DD-r2SCANH predicts that tetragonal LuAgS2 (space group I41md) (at 1.5 GPa) has a calculated Eg^dir of 3.541 eV.
GW (G0W0@PBEsol) gives a freestanding sheet of Sn2S3Se a calculated Eg^dir of 2.592 eV.